Computed values

crystal, system, method, remark, "integral adsorption energy per H2O, starting from the uncovered film (negative for exothermic uptake) [eV]"
"free-standing ZrO2 slab (parent phase: polar orthorhombic Pca21, orientation: (001), cation layers: 8)", "polar axis c, with 2 H2O taken up on each face per 27 Å² cell, faces named by its polarization as cut", HSE06 on r2SCAN+rVV10 geometries, "the same calculation in r2SCAN+rVV10 missed its lab check; the film left that phase as it relaxed, and what it became depends on the search; rough, as the bare film leaves this phase", -1.264
freestanding (001)-oriented tetragonal HfO2 (P42/nmc) thin film with a thickness of 6 cation layers, "indexed on a 3.6 × 3.6 × 5.2 Å cell, with 2 H2O taken up on each face per 25 Å² cell", PBEsol on r2SCAN+rVV10 geometries, "the same calculation in r2SCAN+rVV10 missed its lab check; the film left that phase as it relaxed, and what it became depends on the search", -1.543